Q: What does transition-state theory on optB88-vdW//r2SCAN+rVV10 give for tris(acetylacetonato)ruthenium adsorbed on a full inhibitor layer of (dimethylamino)trimethylsilane (bound by SiMe3(NMe2) + H* → SiC3H9* + C2H7N; 2.8 per nm²), less one molecule per cell, on amorphous SiO2 film surface with an areal OH density of 4.1/nm² (in-plane cell area 1.45 nm², pressure of the gas 10 Pa) (remark: not checked against measurements; crowded by its periodic images; one patch of a glass that a learned potential made; the slab has a lower form; with estimated vibrations)?
A: The log10(θ) at adsorption-desorption equilibrium for the intact molecule, 250 °C, reactions ignored is -4.9.

Q: What does LAK on r2SCAN geometries give for an O atom (bonded to 2 Ga and 2 Zn; 3.78 Å from the defect) at an O vacancy holding one H (charge -1; as H on metal; the missing O was bonded to 2 In and 2 Zn; nearest metals In at 1.7 Å, Zn at 1.8 Å, In at 2.1 Å, Zn at 2.3 Å and Ga at 3.4 Å) in a-InGaZnO4 (low density, 5.24 g/cc) (remark: such values missed their lab check; a learned potential made the glass; it may ionize in a larger cell; metals trap two of the electrons, and in HSE06 such forms are almost never as stable as charge +1)?
A: The NQCC C_Q for ¹⁷O is -2.84 MHz.